DFT results

## a free-standing (-111) film of 6 cation layers cut from monoclinic (P21/c) ZrO2, bare, doped with 1 La for Zr and 1 F for O per 44 Å² cell, dopants in the second cation layer
PBEsol on r2SCAN+rVV10 geometries results
remark: the same calculation in r2SCAN+rVV10 missed its lab check
segregation energy relative to the film center (negative if favorable): -0.108 eV per La

## a free-standing (001) film of 6 cation layers cut from monoclinic (P21/c) Hf0.5Zr0.5O2, Hf and Zr in alternate planes, 2×1 cell, bare, doped with 2 La for Hf and 1 O vacancy per 53 Å² cell, dopants in the second cation layer at the face with the lower vacuum level before doping
r2SCAN on r2SCAN+rVV10 geometries results
remark: the same calculation in r2SCAN+rVV10 missed its lab check; the doped film is only metastable
segregation energy relative to the film center (negative if favorable): 0.020 eV per La